Simulation summary

compound & space group & functional & remark & harmonic average of the effective mass of holes over crystal directions [m_0] \\
\hline
InGeS3 & C2/m & r²SCAN+D3(BJ) & doubtful & 0.842 \\